First-principles data

pristine Rh(111), surface Rh atom (bonded to 9 Rh, and to C of the adsorbate; 0.1 Å above the adsorbate-free surface's top heavy atom) beside intact adsorbed Ru(EtCp)2, adsorbed at an areal density of 1.01/nm² by r²SCAN on r²SCAN+rVV10 geometries (remark: partly dissociated, with a bond stretched by over 18%) → Bader charge on Rh in the ground state 0.07 e, final-state Bader charge of Rh, including the core-hole charge -0.06 e
amorphous In-Ga-Zn oxide (In:Ga:Zn = 5:1:6), O atom (bonded to 3 In and 1 Zn at 2.07 to 2.22 Å), defect-free, quenched sample 3 by DFT-r2SCAN (remark: such values missed their lab check; a learned potential made the glass) → ¹⁷O NMR quadrupolar coupling parameter C_Q 2.96 MHz, EFG asymmetry parameter η 0.41
gaseous [Cd(NH2)2]2 by PBE0-D3(BJ) → shortest Cd-N distance, centre to ligand 2.042 Å, largest Cd-N separation between central Cd and a ligand N 2.225 Å, intrinsic atomic orbital charge on the central Cd 1.34 e, Q_Bader of the central Cd 1.04 e, spacing between the two central atoms 3.307 Å
gaseous MoO2MeCl, name: chloro(methyl)dioxomolybdenum by binary-encounter-Bethe (BEB) theory on Hartree-Fock orbitals with an ωB97M-V threshold (remark: not checked against measurements; Hartree-Fock's electronic state may differ from DFT's) → Maxwellian EII rate coefficient at kT_e = 2 eV 9.5e-17 m³/s, Maxwellian EII rate coefficient at kT_e = 3 eV 1.1e-15 m³/s, Maxwellian EII rate coefficient at kT_e = 5 eV 1e-14 m³/s, Maxwellian EII rate coefficient at kT_e = 10 eV 6.5e-14 m³/s
aqueous oxidation of the Ge-Ge bond of GeH(SiH3)2-GeH3 (a cluster model of SiGe) by peracetic acid, oxidation by a one-step mechanism, 1 mol dm⁻³ etchant, 3 explicit water molecules added by r²SCAN-D4/SMD//B3LYP-D4 (remark: this method missed its lab check) → complexation free energy at 25 °C (reactant complex minus separated reactants) 22.4 kJ/mol, Gibbs energy of the transition state relative to the separated reactants (2 Ge-O bonds form, Ge-Ge breaks and O-O breaks, 25 °C) 98.5 kJ/mol, Gibbs free energy change from the separated reactants to the product complex at 25 °C -310.6 kJ/mol
NiSi(111) surface reaction SiClN(C(CH3)(NCH(CH3)2))(CH(CH3)2) → SiN(C(CH3)(NCH(CH3)2))(CH(CH3)2) + Cl (Ni/Si termination, all species adsorbed) by harmonic transition-state theory on rev-vdW-DF2 (remark: this method missed its lab check on barriers; the surface itself rearranges) → log10 of the forward rate constant in s⁻¹ at 200 °C 9.7, log10 of the forward rate constant in s⁻¹ at 300 °C 10.3, log10 of the forward rate constant in s⁻¹ at 400 °C 10.7
amorphous mixed oxide of indium, gallium and zinc in the atomic proportions 1:1:4, O atom (neighbours Zn at 1.91 Å (which has 4 O), Zn at 1.98 Å (4 O), Zn at 1.99 Å (4 O); 3.39 Å from the defect) at an O vacancy holding one H (charge -1; as H on metal; the missing O was bonded to 1 In and 2 Zn; nearest metals Zn at 1.9 Å, Zn at 1.9 Å, In at 2.5 Å, Zn at 3.0 Å and Ga at 3.1 Å) by HSE06 on r²SCAN geometries (remark: such values missed their lab check; a learned potential made the glass; metals trap two of the electrons, and in HSE06 such forms are almost never as stable as charge +1; includes a lasting rearrangement of the glass) → ¹⁷O NMR quadrupolar coupling parameter C_Q 3.90 MHz, EFG asymmetry parameter η 0.50
Si_Hf at the 180° domain wall on (110) in polar orthorhombic HfO2 (space group Pca2_1), with the tetragonal pattern reversed and the polar layers in register, charge 0, defect at (0, 0, 0) of the non-polar parent's cell, one defect per 73 Å² of wall by LDA on r²SCAN+rVV10 geometries (remark: not checked against measurements; the wall is held partway through a step, so it depends on the defects' spacing) → defect-to-DW binding energy (positive means attraction) 0.359 eV